crystal; symmetry; case; functional; remark; result
rhombohedral ordered Mg0.2Hg0.6Zn0.2Te; R3m, rhombohedral; P = 3 GPa; PBEsol; without LO-TO splitting; top optical phonon 288 cm-1
tetragonal TiNiCo5; P4/mmm, tetragonal; -; optB86b-vdW+SOC; -; net moment 1.05 μB/atom
monoclinic Sn3ZnO4; Pm, monoclinic; -; r2SCAN; -; energy of formation -1.29 eV/atom
YPt2Pd; P4/mmm; -; AM05; -; energy of formation -0.96 eV/atom